ordered Ti0.5Hf0.5Ga3 (P4/mmm) by r²SCAN → phonon-limited basal-plane resistivity at 300 K 19.71 micro-ohm cm, ρph(300 K) along c 19.42 micro-ohm cm, electron-phonon coupling constant λ 0.814, electron mean free path at 300 K 4.860 nm